Simulation summary

Crystal, Space group, Case, Method, Remark, Result
hexagonal lanthanum oxide, "P-3m1, No. 164", K_La center, r²SCAN, -, "closest potassium–oxygen distance, charge state 0 2.41 angstrom; potassium displacement from the lattice site in the 0 charge state 0.25 angstrom; closest potassium–oxygen distance, charge state -2 2.54 angstrom; potassium displacement from the lattice site in the -2 charge state 0.07 angstrom"
B-niobium pentoxide, "C2/c, No. 15", K_Nb center, r²SCAN, -, "closest potassium–oxygen distance, charge state -1 2.39 angstrom; potassium displacement from the lattice site in the -1 charge state 0.68 angstrom; closest potassium–oxygen distance, charge state -2 2.39 angstrom; potassium displacement from the lattice site in the -2 charge state 0.58 angstrom; closest potassium–oxygen distance, charge state -4 2.35 angstrom; potassium displacement from the lattice site in the -4 charge state 0.36 angstrom"
ordered Hf0.5Zr0.5O2, "P21, No. 4", "K_Zr center, atomically ordered alloy", r²SCAN, this charge state isn't settled, "closest potassium–oxygen distance, charge state +3 2.34 angstrom; potassium displacement from the lattice site in the +3 charge state 0.77 angstrom"